Q: What does PBE+U give for cubic lead titanate (space group Pm$\bar{3}$m)?
A: The hole mass (harmonic mean over directions) is 0.436 m_e.

Task: estimate the GLLB-SC result for a 2D slab of Al1 Ge2 S5 Sb1 (+1.6% biaxial strain in its plane).
Answer: computed band gap 1.19 eV

Q: What does MACE-MPA-0 (machine-learned potential) give for HfZr$_4$CN$_4$ (space group R$\bar{3}$m) (ε$_{biax}$ = +1% in the (11$\bar{2}$0) plane)?
A: The volume is 12.4 Å³ per atom.

Q: What does PBE+U give for BaNi$_2$B$_2$O$_7$ (space group Cmcm)?
A: The formation energy is -2.12 eV per atom.

Task: estimate the DFT-PBEsol result for lutetium niobate (LuNbO$_4$) (space group P$\bar{4}$m2).
Answer: lowest optical phonon at the zone centre (negative if imaginary) -171.8 cm⁻¹ and mean electronic relative permittivity 6.591

Q: What does DFT-PBEsol give for SnGe2S3 (space group P4/mmm)?
A: The volume is 20.7 Å³ per atom.

Task: estimate the DFT-PBE result for L12 PtCu$_3$.
Answer: density of states within about 0.2 eV of the Fermi level 0.442 states/eV per atom, shear modulus (Hill average) 55.58 GPa, Young's modulus (Hill average) 150.2 GPa, elastic constant C11 209.0 GPa, elastic constant C12 148.0 GPa and elastic constant C44 83.07 GPa

Task: estimate the DFT-PBE result for Cd$_4$Se$_3$Te (space group R$\bar{3}$m).
Answer: formation energy -0.43 eV per atom

Q: What does PET-OMat-S (machine-learned potential) give for VTiTaC$_3$ (space group I4mm) (ε$_{biax}$ = -1.6% in the (001) plane)?
A: The energy relative to the unstrained cell is 11.30 meV/atom and the mean in-plane stress, positive in tension is -11.48 GPa.

Q: What does PET-OMAD-S+D3(BJ) (machine-learned potential) give for CuCaP (space group P$\bar{6}$2m)?
A: The shear modulus (Hill average) is 66.41 GPa, the Young's modulus (Hill average) is 162.1 GPa, the elastic constant C11 is 168.7 GPa, the elastic constant C12 is 50.95 GPa, the elastic constant C13 is 61.68 GPa and the elastic constant C33 is 185.0 GPa.

Q: What does DFT-PBEsol give for Ti$_3$Co$_3$Si$_2$Ge (space group P$\bar{6}$) ((0001)-plane biaxial strain: +2%, cell clamped out of plane)?
A: The density of states within about 0.2 eV of the Fermi level is 0.849 states/eV per atom, the spin polarisation near the Fermi level is 6.51 %, the largest spin moment on one atom is 0.215 μB, the energy relative to the unstrained cell is 12.98 meV/atom and the mean in-plane stress, positive in tension is 7.700 GPa.

Q: What does DFT-PBEsol give for Mg2SeTe (space group R3m)?
A: The computed band gap is 1.66 eV.